- hydrogenated amorphous carbon (a-C:H) with 36% H (modelled as C96H54), one CO2 molecule, at one cell's bottleneck, in a ring of 23 C atoms, centred 1.52 Å from the nearest atom of the undisturbed glass, closest contact O to H 1.83 Å, at the transition state: r2SCAN+rVV10 (remark: the glass is a bond-switching model; for the intact gas, which may also react with the glass) QTAIM charge of the molecule -0.08 e, maximum bond length in the molecule 1.167 Å, maximum host-atom displacement 0.68 Å, glass strain energy 0.69 eV
- glassy As2Se3, one NO molecule, energetically preferred site in one glass model, centered 2.8 Å from the nearest atom of the unperturbed network, closest approach N–Se at 2.75 Å, guest at rest: r2SCAN+rVV10 (remark: a learned potential made the glass; the search can miss sites where the gas takes an electron or reacts) QTAIM charge of the molecule -0.18 e, molecular spin population as a fraction of that of the isolated molecule 0.90, separation of the bonded atoms in the molecule 1.175 Å, maximum host-atom displacement 0.68 Å, glass strain energy 0.08 eV
- glassy MgSiO3, one triplet O2 molecule, energetically preferred site in one glass model, centered 2.25 Å from the nearest atom of the unperturbed network, closest approach O–Mg at 2.48 Å, guest at rest: r2SCAN+rVV10 (remark: a learned potential made the glass; the search can miss sites where the gas takes an electron or reacts) QTAIM charge of the molecule -0.10 e, molecular spin population as a fraction of that of the isolated molecule 0.96, separation of the bonded atoms in the molecule 1.225 Å, maximum host-atom displacement 0.29 Å, glass strain energy 0.25 eV
- glassy Y2Si2O7, one triplet O2 molecule, TS structure, migration bottleneck in one model cell, d(center–nearest atom) = 1.75 Å in the pristine glass, shortest contact r(O···O) = 2.23 Å: r2SCAN+rVV10 (remark: a learned potential made the glass; bonds of the glass change; the search can miss sites where the gas takes an electron or reacts; what the saddle joins is unconfirmed; the barrier is only a lower bound for its path; the gas is partly an ion, which semilocal DFT favours; some of the gas's spin passes to the glass; one of the path's saddles is unconfirmed, so the barrier may be too low; a lower path may be missing) QTAIM charge of the molecule -0.39 e, molecular spin population as a fraction of that of the isolated molecule 0.79, separation of the bonded atoms in the molecule 1.265 Å, maximum host-atom displacement 0.87 Å, glass strain energy 1.53 eV
- glassy GeS2, one H2O molecule, energetically preferred site in one glass model, centered 2.44 Å from the nearest atom of the unperturbed network, closest approach O–Ge at 1.91 Å, guest at rest: r2SCAN+rVV10 (remark: a learned potential made the glass; bonds of the glass change) QTAIM charge of the molecule -0.05 e, maximum bond length in the molecule 1.039 Å, maximum host-atom displacement 1.06 Å, glass strain energy 1.24 eV
- a-SiO2 after densification, one NO molecule, at one cell's bottleneck, in a ring of 10 Si and 10 O atoms, centred 2.04 Å from the nearest atom of the undisturbed glass, closest contact N to O 2.23 Å, at the transition state: r2SCAN+rVV10 (remark: the glass is a bond-switching model; the search can miss sites where the gas takes an electron or reacts) QTAIM charge of the molecule -0.09 e, molecular spin population as a fraction of that of the isolated molecule 0.97, separation of the bonded atoms in the molecule 1.171 Å, maximum host-atom displacement 0.41 Å, glass strain energy 0.61 eV
- amorphous SiOₓ with x = 1.5 (modelled as Si44O66), one N2 molecule, at one cell's bottleneck, in a ring of 7 Si and 7 O atoms, centred 2.27 Å from the nearest atom of the undisturbed glass, closest contact N to O 2.54 Å, at the transition state: r2SCAN+rVV10 (remark: the glass is a bond-switching model; the top is approximate, as no saddle converged) QTAIM charge of the molecule -0.03 e, separation of the bonded atoms in the molecule 1.112 Å, maximum host-atom displacement 0.40 Å, glass strain energy 0.40 eV